formula & space group & system & functional & result \\
\hline
PtSn3S2 & R32 & - & r²SCAN & formation energy from the elements -0.3 eV/atom \\
SiBr$_2$Cl$_4$ & P1 & gap: HSE06, wavelength: 360, thickness: 500 & r2SCAN+rVV10 with independent particles and HSE06's gap, where absorption reaches 1 per μm & absorption onset (α = 1 μm⁻¹) 2.23 eV \\
wurtzite-derived Zn$_2$PN$_3$ & - & - & r²SCAN & net spin moment 0.0 μB/atom \\
BiBaO$_2$Cl & Cmcm & - & r²SCAN & formation energy from the elements -2.2 eV/atom \\
Ti2W4Tc & Amm2 & - & r²SCAN & formation energy from the elements -0.2 eV/atom \\
D023 Al$_3$Hf & I4/mmm & - & r²SCAN & r2SCAN resistivity of a square wire of width 8 nm at 300 K 26.5 micro-ohm cm \\
ZrCdF$_6$ & Fm$\bar{3}$m & - & r²SCAN & volume 19 Å³/atom \\
Au$_2$SO$_4$ & Ccce & - & r2SCAN+D4 & calculated minimum direct band gap 2.16 eV \\
LuNaSe$_2$ & R$\bar{3}$m & - & r2SCAN's bands fitted to HSE06's (with spin-orbit coupling) & input bandgap (HSE06+SOC) 2.54 eV \\
Ag$_2$PdLi$_2$ & R$\bar{3}$m & - & phonons alone in r2SCAN, at 300 K & electron MFP at 300 K 30.1 nm \\
TiLuO$_3$Br & C2/m & - & optB86b-vdW & net spin moment 0.0 μB/atom \\
BiCd$_2$I & R$\bar{3}$m & - & r²SCAN & net spin moment 0.0 μB/atom \\